Calculations on Sc6Zn2CO [Fm-3m] with HSE06 (remark: doubtful: the cell and its end members may not have kept one structure) yield an energy of mixing from Sc3ZnO and Sc3ZnC in the Pm-3m structure of -59.95 meV/atom.